Computed values

- amorphous phase of Hf2Si2O5N2, reaction Hf-O + H2 → Hf-H + H-O of one molecule with one Hf-O bond, at one 2.11 Å bond picked as typical, with the attacked Hf bonded to 4 O and 2 N, and the leaving O to 1 Si and 2 Hf at angles of 97° and 100° to the bond, in the product: r²SCAN+rVV10 (remark: a learned potential made the glass; other bonds change too; the search may have missed a lower form) Bader charge on Hf at the site of attack 2.45 e, QTAIM charge of the leaving O atom -1.45 e, Bader charge of the molecule's attacking hydrogen -0.52 e, QTAIM charge of the transferred H atom 0.64 e